| Formula | Case | Functional | Remark | Result | experiment |
|---|---|---|---|---|---|
| trigonal SrMg2As2(10-11) with an orthorhombic Ba2ZnBi2(110) overlayer | - | r2SCAN+rVV10 | - | ideal work of separation (W_sep) 0.56 J m⁻²; shortest interatomic distance across the interface 2.82 Å; interfacial dipole -0.43 eV | - |
| tetragonal CdAs2(110) with a WC-type MoP(0001) overlayer | - | r2SCAN+rVV10 | - | shortest interatomic distance across the interface 2.50 Å; interfacial dipole -0.08 eV | - |
| In0.8125Ga0.1875P/Zn0.625Cd0.375Se on InP(110) | - | HSE06+SOC | - | valence band offset E_v(first layer) − E_v(second layer) 0.451 eV; calculated band gap of the first layer 1.310 eV; calculated band gap of the second layer 1.764 eV | - |
| crystalline TaZr on amorphous HfSiO4 with 2 O/nm² between them | - | r2SCAN | a learned potential made the glass; this method failed its lab check | metal gate effective work function 4.029 eV | - |
| Cr(110) on LiTaO3(11−20) (lithium niobate structure) | - | r2SCAN+rVV10 | - | interface spacing 1.36 Å | - |
| anti-Ruddlesden–Popper Ca4Bi2O(001)/hexagonal ZnO(10-10) | - | r2SCAN+rVV10 with HSE06 band edges | - | valence band offset E_v(film) − E_v(substrate) 3.09 eV; conduction band offset E_c(film) − E_c(substrate) 1.50 eV | - |
| monoclinic Ta2O5(100) with an orthorhombic MgB7(011) overlayer | - | r2SCAN+rVV10 | - | ideal work of separation (W_sep) 1.61 J m⁻²; shortest interatomic distance across the interface 1.47 Å; interfacial dipole 0.31 eV | - |
| Cu(001) coating on La2SiO5(−101) (X1 oxyorthosilicate structure) | - | r2SCAN+rVV10 with HSE06 band edges | - | n-type Schottky barrier height 2.57 eV | - |
| Pm-3m LaAlO3(100) on I4/mmm SrO2(001) | - | r2SCAN+rVV10 | - | ideal work of separation (W_sep) 0.99 J m⁻²; shortest interatomic distance across the interface 1.79 Å; interfacial dipole 0.45 eV | - |
| cubic OsSi(100) with a tetragonal WSi2(001) overlayer | - | r2SCAN+rVV10 | - | shortest interatomic distance across the interface 2.28 Å; interfacial dipole -0.29 eV | - |
| Sn contact to 4H-SiC(0001) | - | r2SCAN | - | interface energy per unit area 1.66 J m⁻² | - |
| B incorporated on Al or In sites at the In0.5Al0.5As/InP(001) heterojunction interface | 0.72×10¹⁴ per cm² | r2SCAN | - | E_seg (relative to bulk InP) -0.08 eV; E_seg (relative to bulk In0.5Al0.5As) -0.36 eV; band offset shift (In0.5Al0.5As − InP) 0.00 eV | - |
| 4H-SiC covered by SiSnO4 | - | r2SCAN | a learned potential made the glass | density of the insulating layer 3.737 g/cc; electronic contribution to the insulator's dielectric constant 2.690 | - |
| GeH/MoSi2N4 van der Waals heterostructure | - | r2SCAN+rVV10 with HSE06 band edges | this method failed a lab check: barrier for holes | valence band offset E_v(bottom layer) − E_v(top layer) -0.839 eV | - |
| tetragonal FePt(101) on a cubic K2Pt(111) substrate | - | r2SCAN+rVV10 with HSE06 band edges | this method failed a lab check: a barrier's change between two metals on one substrate | n-type Schottky barrier height 0.24 eV; p-type Schottky barrier height 1.58 eV | - |
| Pt(111) coating on NiSi(011) (MnP structure) | - | r2SCAN+rVV10 | this method failed its lab check | separation work 4.05 J m⁻²; adhesion work (no more than twice the surface energy of the metal) 4.05 J m⁻²; wetting angle 22 degrees | - |
| amorphous Nb0.8Ba0.2O1.6N0.4 on 4H-SiC | - | dielectric-dependent PBE0 | a learned potential made the glass | calculated insulator band gap 4.188 eV | - |
| CuAu(101) coating on Y2SiO5(001) (X2 oxyorthosilicate structure) | - | r2SCAN+rVV10 | this method failed a lab check: a work of adhesion's change between two substrates | separation work 0.86 J m⁻²; adhesion work (no more than twice the surface energy of the metal) 0.86 J m⁻²; wetting angle 113 degrees | - |
| γ′-Cu3Al(001) with a tetragonal Nb4O5(101) overlayer | - | r2SCAN+rVV10 | - | ideal work of separation (W_sep) 1.83 J m⁻²; shortest interatomic distance across the interface 1.87 Å; V_CPD -0.94 eV | - |
| rutile IrO2(101) with a tetragonal CoPt(101) overlayer | - | r2SCAN+rVV10 | - | ideal work of separation (W_sep) 3.10 J m⁻²; shortest interatomic distance across the interface 1.84 Å; V_CPD -0.26 eV | - |
| ZrB12 contact to Ga2AsP(001) | - | r2SCAN with HSE06 band edges | this method failed its lab check | n-type Schottky barrier height 0.85 eV; p-type Schottky barrier height 0.96 eV | - |
| bcc Nb(100) with a triclinic HfZrO4(001) overlayer | - | r2SCAN+rVV10 | an idealized interface; this method failed its lab check | clamped-ion interfacial 1/C -2.4 m²/F; excess equivalent oxide thickness Δt_eq at fixed ionic positions -0.8 Å | - |
| CuAl2 contact to 4H-SiC(0001) | - | r2SCAN with HSE06 band edges | this method failed its lab check | n-type Schottky barrier height 1.38 eV; p-type Schottky barrier height 1.76 eV | - |
| cubic CoSi2(110) with a tetragonal MnIr(112) overlayer | - | r2SCAN+rVV10 | - | ideal work of separation (W_sep) 4.20 J m⁻²; shortest interatomic distance across the interface 2.36 Å; V_CPD -0.69 eV | - |
| fcc Pd(110) on an orthorhombic YF3(010) substrate | - | r2SCAN+rVV10 with HSE06 band edges | this method failed a lab check: a barrier's change between two metals on one substrate | n-type Schottky barrier height 4.06 eV; p-type Schottky barrier height 6.26 eV | - |
| cubic CaO(100)/hexagonal GaN(11-20) | - | r2SCAN+rVV10 with HSE06 band edges | this method missed its lab check | valence band offset E_v(film) − E_v(substrate) -0.67 eV; conduction band offset E_c(film) − E_c(substrate) 1.44 eV | the interface of GaN with CaO: valence band offset 1 eV (GaN's edge is the higher, film, XPS), conduction band offset 2.5 eV (CaO's edge is the higher, film, XPS) |
| amorphous SiO2/largely crystalline HfO2 with an oxide layer of 75% Dy and 25% Sn | - | r2SCAN | a learned potential made the glass | shift in threshold voltage -0.245 V; Δt (thickness added to the stack) 2.592 Å; formation energy per cation from the crystalline oxide 0.143 eV | - |
| cubic ErSb(100) on an orthorhombic Mg2SiO4(100) substrate | - | r2SCAN+rVV10 with HSE06 band edges | this method failed a lab check: a barrier's change between two metals on one substrate; 4f levels left out | n-type Schottky barrier height 2.59 eV; p-type Schottky barrier height 4.19 eV | - |
| Rh(100) contact to ML ZrS2 | - | r2SCAN+rVV10 with HSE06 band edges | this method failed a lab check: a barrier's change between two contacts, against spectra | n-type Schottky barrier height 0.679 eV; p-type Schottky barrier height 1.307 eV | - |
| TiAl3 contact to H-terminated diamond(110) | - | r2SCAN | - | interface energy per unit area 0.84 J m⁻² | - |
| Mg3La on AlGaN2(000-1) | - | r2SCAN with HSE06 band edges | this method failed its lab check | n-type Schottky barrier height 1.45 eV; p-type Schottky barrier height 2.73 eV | - |
| TiTe2 contact to ML ZrSe2 | - | r2SCAN+rVV10 with HSE06 band edges | this method failed a lab check: a barrier's change between two contacts, against spectra | n-type Schottky barrier height 0.276 eV; p-type Schottky barrier height 0.767 eV | - |